Calculated properties

Cs2PoI6 [#87] by DFT-PBEsol (remark: doubtful) -> hole effective mass (harmonic mean over directions) 0.992 m0
KScS2 [P-3m1] by DFT (LDA) -> hole effective mass (harmonic mean over directions) 0.444 m0
LiMgAuSe2 [Pccm] by r2SCAN+D3(BJ)+SOC -> hole effective mass (harmonic mean over directions) 0.623 m0
KAuCdS2 [P2/c] by DFT-r2SCAN -> hole effective mass (harmonic mean over directions) 0.953 m0
Zn3MgSe2Te2 [#6] by AM05 -> hole effective mass (harmonic mean over directions) 0.238 m0
Nb2NiO6 [#12] by DFT-PBEsol (remark: doubtful) -> hole effective mass (harmonic mean over directions) 1.357 m0
Li2KSb [#225] by DFT-PBEsol -> hole effective mass (harmonic mean over directions) 0.231 m0, Voigt–Reuss–Hill shear modulus 17.17 GPa, VRH Young's modulus 42.46 GPa, elastic stiffness constant C11 59.15 GPa, elastic stiffness constant C12 10.68 GPa
CdZn2Se2Te [#36] by r2SCAN-L -> hole effective mass (harmonic mean over directions) 0.284 m0